Experimentally, FeP (Pnma) has an ordered moment of 0.37 μB (for Fe, 4.2 K, Fe II site). Within DFT-PBEsol, MnP-type iron(III) phosphide (remark: not the ground state) is found to have a DOS within ~0.2 eV of E<sub>F</sub> of 0.454 states/eV per atom, a degree of spin polarisation around E<sub>F</sub> of -41.09 % and a largest local magnetic moment (spin contribution) of 0.376 μB. The (11-20) surface of WC-type NbN (P-6m2) (10.3 Å film) was studied in DFT-PBE, where its DOS within ~0.2 eV of E<sub>F</sub> equals 0.468 states/eV per atom. AlTaTiC (10-10) (P-3m1, #164) (film 8.0 angstroms in thickness) was studied in DFT-PBE, where its DOS within ~0.2 eV of E<sub>F</sub> equals 0.596 states/eV per atom. Within DFT-PBE, SnSi<sub>2</sub>CGe<sub>2</sub> (100) (I-4m2, #119) (film 5.5 angstroms in thickness) (remark: doubtful) is found to have a DOS within ~0.2 eV of E<sub>F</sub> of 0.500 states/eV per atom. Within DFT-PBEsol, CuNiCo (110) (I4mm, #107) (film 3.5 angstroms in thickness) is found to have a DOS within ~0.2 eV of E<sub>F</sub> of 1.065 states/eV per atom, a degree of spin polarisation around E<sub>F</sub> of -62.29 % and a largest local magnetic moment (spin contribution) of 1.820 μB. Within DFT-PBEsol, NiAs-type vanadium monophosphide is found to have a DOS within ~0.2 eV of E<sub>F</sub> of 0.611 states/eV per atom. Within DFT-PBE, ordered PtGe<sub>0.5</sub>Si<sub>0.5</sub> (010) (Pmc2<sub>1</sub>, #26) (film 6.1 angstroms in thickness) is found to have a DOS within ~0.2 eV of E<sub>F</sub> of 0.548 states/eV per atom. Within DFT-PBEsol, Rb<sub>2</sub>SbCl<sub>6</sub> (111) (Fm-3m, #225) (film 11.7 angstroms in thickness) is found to have a DOS within ~0.2 eV of E<sub>F</sub> of 0.360 states/eV per atom. Within DFT-PBEsol, the (110) surface of NaPtInPb (F-43m) (7.3 Å film) is found to have a DOS within ~0.2 eV of E<sub>F</sub> of 0.495 states/eV per atom. Ta<sub>2</sub>HfC<sub>3</sub> (P-3m1, #164) was studied in revPBE, where its DOS within ~0.2 eV of E<sub>F</sub> equals 0.267 states/eV per atom. Within DFT (r2SCAN), the (11-20) surface of Ag2In (R-3m) (4.7 Å film) is found to have a DOS within ~0.2 eV of E<sub>F</sub> of 0.455 states/eV per atom. Within DFT-PBE, AlNiAg (110) (I4mm, #107) (film 4.2 angstroms in thickness) is found to have a DOS within ~0.2 eV of E<sub>F</sub> of 0.583 states/eV per atom.